DFT (r2SCAN) run on low-density a-InGaZnO4 (ρ = 5.53 g/cm³), nearest metal to an H on metal at an O vacancy holding one H (charge -1; with two electrons trapped on metals) (remark: such values missed their lab check; a learned potential made the glass; some sites may ionize in a larger cell; some sites aren't minima in HSE06; some sites include a lasting rearrangement of the glass; most sites are probably less stable than at charge +1) finished: size of the quadrupole coupling C_Q of ⁷¹Ga (mean over 14 sites where that is Ga) = 20.0 MHz, size of the quadrupole coupling C_Q of ⁷¹Ga (lowest of 14 sites where that is Ga) = 11.0 MHz, size of the quadrupole coupling C_Q of ⁷¹Ga (highest of 14 sites where that is Ga) = 33.7 MHz, scatter (1σ) of the size of the quadrupole coupling C_Q of ⁷¹Ga (over 14 sites where that is Ga) = 6.2 MHz